With transition-state theory on HSE06-D3(BJ)//r2SCAN+rVV10, we obtain for the reaction MoCl5 → MoCl4* + Cl* at a full inhibitor layer of (dimethylamino)trimethylsilane (bound by SiMe3(NMe2) + H* → SiC3H9* + C2H7N; 3.9 per nm²), less one molecule per cell, on amorphous Ta2O5 with 4.7 OH per nm² (1.27 nm² cell, gas at 10 Pa) (remark: not checked against measurements; a higher saddle may lie on the way; a product has no bond to the surface, and might desorb; an unconfirmed saddle; one patch of a glass that a learned potential made; the product can fall back, so it assumes a further step that takes 1 s; the slab has a lower form; with estimated vibrations) a log10 of the net rate per site in s⁻¹, ignoring competing reactions (250 °C) of -1.5, a log10 of the net rate per site in s⁻¹, ignoring competing reactions (400 °C) of -4.0 and a log10 of the net rate per site in s⁻¹, ignoring competing reactions (550 °C) of -5.6.

With transition-state theory on HSE06-D3(BJ)//r2SCAN+rVV10, we obtain for the reaction O-H* + HfCl4 → O-HfCl3* + HCl at a full inhibitor layer of butyl(dimethylamino)dimethylsilane (bound by SiMe2(nBu)(NMe2) + H* → SiC6H15* + C2H7N; 2.1 per nm²), less one molecule per cell, on OH-terminated amorphous SiO₂ (4.1 OH nm⁻²) (lateral cell area 1.45 nm², under 10 Pa of gas) (remark: not checked against measurements; one patch of a glass that a learned potential made; the slab has a lower form; with estimated vibrations) a log10 of the net rate per site in s⁻¹, ignoring competing reactions (150 °C) of 4.1, a log10 of the net rate per site in s⁻¹, ignoring competing reactions (250 °C) of 3.7 and a log10 of the net rate per site in s⁻¹, ignoring competing reactions (350 °C) of 3.1.

With transition-state theory on optB88-vdW//r2SCAN+rVV10, we obtain for the reaction MoCl5 → MoCl4* + Cl* at a full inhibitor layer of acetylacetone (enol) (bound by Hacac → C5H7O2* + ½ H2; 3.4 per nm²), less one molecule per cell, on clean TiN(100) surface (lateral cell area 1.78 nm², under 10 Pa of gas) (remark: not checked against measurements; an unconfirmed saddle; with estimated vibrations) a log10 of the net rate per site in s⁻¹, ignoring competing reactions (250 °C) of 4.1, a log10 of the net rate per site in s⁻¹, ignoring competing reactions (400 °C) of 4.1 and a log10 of the net rate per site in s⁻¹, ignoring competing reactions (550 °C) of 4.0.

Calculations on the reaction C5H7N2* + H2 → IMe + H* at a full inhibitor layer of 1,3-dimethylimidazol-2-ylidene (bound by IMe → C5H7N2* + ½ H2; 2.6 per nm²) on bare Mo(110) slab (lateral cell area 1.54 nm², under 10 Pa of gas) with transition-state theory on r2SCAN+rVV10 (remark: this method missed its lab check on layers' densities and losses; a lower path may exist; the loss may only thin the layer; the saddle may be that of another motion) yield a log10 of the net rate per site in s⁻¹, ignoring competing reactions (150 °C) of -22.2, a log10 of the net rate per site in s⁻¹, ignoring competing reactions (250 °C) of -14.0, a log10 of the net rate per site in s⁻¹, ignoring competing reactions (350 °C) of -9.0 and a log10 of the net rate per site in s⁻¹, ignoring competing reactions (450 °C) of -6.3.